{"formula": "Rb2ZrCl4Br2", "sg": "C2/m", "xc": "r2SCAN meta-GGA", "unit-cell parameter a [Å]": 12.85, "b lattice parameter [Å]": 7.326, "unit-cell edge length c [Å]": 7.366}
{"formula": "Co6 Ge4 Hf1", "sg": "P-6m2", "xc": "HISS", "near-Fermi-level density of states (DOS, window half-width ≈ 0.4 eV) [states/eV per atom]": 0.208}
{"formula": "SrPdPb3", "sg": "Fmm2", "xc": "r2SCAN+SOC", "near-Fermi-level density of states (DOS, window half-width ≈ 0.4 eV) [states/eV per atom]": 0.353}
{"formula": "WSnO4", "sg": "P213", "case": "Ga substituting for Sn, 1 in 4", "xc": "PBE0", "calculated largest gap near EF [eV]": 2.954, "calculated HOMO-LUMO gap [eV]": 2.954, "net spin magnetisation per cell [μ_B]": 1, "maximum site-projected spin moment [μ_B]": 0.461, "lab value": "undoped WSnO4 (β, cubic, P213): band gap = 2.6 eV"}
{"formula": "Ti2Ta2C3", "sg": "C2/m", "xc": "PET-OMAD-S (machine-learned potential)", "bulk modulus B0 [GPa]": 215}
{"formula": "La1 Pd4 Zn8", "sg": "C2/m", "case": "Cd(Zn) center (14-fold site), 1 of 16 replaced", "xc": "HSE06 hybrid DFT", "near-Fermi-level density of states (DOS, window half-width ≈ 0.4 eV) [states/eV per atom]": 0.391}
{"formula": "La3Al2Sn2", "sg": "Immm", "case": "(100) surface, 6.6 Å film", "xc": "r2SCAN meta-GGA", "mean nearest-neighbour distance [Å]": 2.963, "film thickness (nucleus to nucleus) [Å]": 4.612, "minimum distance between any two atoms [Å]": 2.571}
{"formula": "Cd1 Li2 Sb1(110) surface", "sg": "Fm-3m", "case": "slab thickness = 7.1 Å", "xc": "MS-PBEl", "electron work function [eV]": 3.79}
{"formula": "RbHS", "sg": "R3m", "case": "Cs substituting for Rb, 1 in 12", "xc": "optB88-vdW", "calculated largest gap near EF [eV]": 3.022, "calculated HOMO-LUMO gap [eV]": 3.022}
{"formula": "Pb2ZrTiO6 (PZT 50/50)", "sg": "R3m", "case": "In(Pb) center (site 2 of 2), 1 of 8 replaced", "xc": "r2SCAN+rVV10", "net spin magnetisation per cell [μ_B]": 1, "maximum site-projected spin moment [μ_B]": 0.246}
{"formula": "MgSnSi2O6", "sg": "C2/c", "case": "(001) surface, 10.3 Å film", "xc": "GGA-PBEsol", "EA [eV]": 3.02}
{"formula": "Fe2 N1 Ni1 Zn1", "sg": "P4/mmm", "xc": "SevenNet-0 (machine-learned potential)", "single-crystal elastic constant C44 [GPa]": 23.83, "ν_VRH": 0.405}
{"formula": "Cl5 I1 Li4 Tl2", "sg": "I-42m", "xc": "MACE-MPA-0 (machine-learned potential)", "transverse sound velocity vt of the polycrystalline aggregate [km/s]": 1.172, "Debye temperature from elastic constants [K]": 131.6}
{"formula": "SrPd2GeP", "sg": "I4mm", "case": "Cd substituting for Pd, 1 in 10", "xc": "GGA-PBEsol", "energy of substitution [eV]": 1.08}
{"formula": "Au1 Ca1 Sc1 Se3", "sg": "P21/m", "case": "In(Ca) center, 1 of 4 replaced", "xc": "vdW-DF-cx", "remark": "doubtful: it includes the strain energy of another functional's geometry", "energy of substitution [eV]": 3.83}
{"formula": "TaW4Mo", "sg": "P21/m", "case": "Sc substituting for Ta, 1 in 4", "xc": "MACE-MPA-0 (machine-learned potential)", "energy of substitution [eV]": 1.00}